{"compound": "CdAg2GeTe3S", "space_group": "Cm", "system": "Cm atomic arrangement with 67% mixed pairs", "method": "DFT-HSE06", "energy difference ΔE with respect to the P1 arrangement having 67% dissimilar-atom pairs [meV/atom]": 8.333}
{"compound": "BeCu2SiTeSe3", "space_group": "Cm", "method": "SCAN0", "remark": "doubtful: it includes the strain energy of another functional's geometry", "energy difference ΔE with respect to the P1 arrangement having 67% dissimilar-atom pairs [meV/atom]": 35.24}
{"compound": "ordered AgAlSTe0.5Se0.5", "space_group": "P1", "system": "P1 atomic arrangement with 50% mixed pairs", "method": "LAK", "remark": "doubtful: it includes the strain energy of another functional's geometry", "energy difference ΔE with respect to the P1 arrangement having 67% dissimilar-atom pairs [meV/atom]": 202.7}
{"compound": "ordered ZnTe0.4S0.2Se0.4", "space_group": "P1", "system": "P1 atomic arrangement with 61% mixed pairs", "method": "Stillinger-Weber (force field)", "energy difference ΔE with respect to the P1 arrangement having 67% dissimilar-atom pairs [meV/atom]": 0.152}
{"compound": "Zr2HfS5Te", "space_group": "P1", "system": "P1 atomic arrangement with 56% mixed pairs", "method": "PET-OMat-S+D3(BJ) (machine-learned potential)", "energy difference ΔE with respect to the P1 arrangement having 67% dissimilar-atom pairs [meV/atom]": 0.031}
{"compound": "Al2AgCuS2Te2", "space_group": "C2", "system": "P1 atomic arrangement with 50% mixed pairs", "method": "Hartree-Fock", "remark": "doubtful: it includes the strain energy of another functional's geometry", "energy difference ΔE with respect to the P1 arrangement having 67% dissimilar-atom pairs [meV/atom]": 14.71}